Task: estimate the MACE-MPA-0 (machine-learned potential) result for LaZnAl3 in I-4m2, tetragonal.
Answer: incompressibility 73 GPa

Q: What does PET-OMAD-S (machine-learned potential) give for ordered Cd0.25Zn0.25Hg0.5Se0.75Te0.25 in Cm, monoclinic?
A: The isotropic shear modulus μ (Hill approximation) is 15.96 GPa, the Young's modulus (Voigt–Reuss–Hill average) is 43.17 GPa, the highest phonon frequency at q = 0 for the cell used in the calculation is 191.5 1/cm, the E_mix (ref. CdZn3Se3Te and CdHg3Se3Te, both Cm) is 7.717 meV per atom, the Poisson's ratio (Hill) is 0.353 and the longitudinal wave velocity of the polycrystalline aggregate is 3.188 km/s.

Task: estimate the r2SCAN result for hexagonal perovskite Ba5Ta4O15 (+1% biaxial strain in the (0001) plane).
Answer: lowest Γ-point phonon frequency excluding acoustic modes (imaginary reported as negative) 61.37 1/cm, mean electronic dielectric constant ε∞ 4.377, polarization-averaged long-wavelength refractive index 2.092 and birefringence Δn (ne − no) -0.118

Q: What does r2SCAN give for ordered Ga0.5Al0.5O in R-3m, rhombohedral (+2.4% uniaxial strain along [1-100], other dimensions held)?
A: The average nearest-neighbor distance ⟨dNN⟩ is 1.936 angstrom, the minimum first-shell distance around Al is 1.896 angstrom and the longest Al bond length in the first coordination shell is 1.921 angstrom.

Q: What does LDA give for PtAu3 in Pm-3m (on the lattice of PtPd3) (remark: without LO-TO splitting)?
A: The highest optical phonon frequency at Γ is 241 1/cm.

Q: What does r2SCAN+rVV10 give for HfZrPtSe6 in P3m1 (-1% biaxial strain in the (0001) plane)?
A: The strain along the (0001) plane normal is 0.751 %.

Task: estimate the PBEsol result for ordered Mg0.75Cd0.25O in Cmmm, orthorhombic.
Answer: isotropic shear modulus μ (Hill approximation) 90.57 GPa, Young's modulus (Voigt–Reuss–Hill average) 226.8 GPa, Poisson's ratio (Hill) 0.252, longitudinal wave velocity of the polycrystalline aggregate 7.410 km/s and vt (polycrystal) 4.266 km/s

Q: What does MACE-MPA-0 (machine-learned potential) give for Ba2SrCd2 in P-3m1, trigonal?
A: The lowest Γ-point phonon frequency excluding acoustic modes (imaginary reported as negative) is 51.06 1/cm.